DFT results

Crystal, Symmetry, Method, Formation enthalpy [eV/atom]
CaSnO2S, "P4/mmm, tetragonal", DFT-PBEsol, -1.59
Au3Zn, R-3m, DFT (LDA), -0.09